DFT results

At the RPBE level, the (111) surface of FeCo4Al3 in P4/mmm shows a surface energy of 2.16 J/m².
At the r2SCAN level, a (101)-oriented surface of Zn₂GeAs₄ in Pnma shows a surface energy of 0.53 J/m².
According to r2SCAN, a (001)-oriented surface of Ti₃Rh₅ in Pbam has a surface energy of 2.36 J/m².
According to r2SCAN+rVV10, the (103) surface of CdZnSn2As4 in I-4 has a surface energy of 0.80 J/m².
According to r2SCAN, a (001)-oriented surface of Tm₂SnTe in I4₁/amd has a surface energy of 0.63 J/m².
According to r2SCAN, a (101̄0)-oriented surface of Ta₂GeC in P6₃/mmc has a surface energy of 1.99 J/m².
At the r2SCAN level, a (101̄0)-oriented surface of LaNiIn in P6̄2m (no spin) shows a surface energy of 1.15 J/m².
According to r2SCAN, the (10-10) surface of YHf3N4 in P63/mmc has a surface energy of 2.04 J/m².